Within DFT (PBEsol), PtPd₈Zn₂ in C2/m is found to have a near-Fermi-level density of states (DOS, window half-width ≈ 0.4 eV) of 0.980 states/eV per atom.

The (110) surface plane of Ba₃Ga₂Si₄ in C2/m (slab thickness = 7.9 Å) was studied in HSE06 hybrid DFT, where its calculated band gap equals 0.00 eV.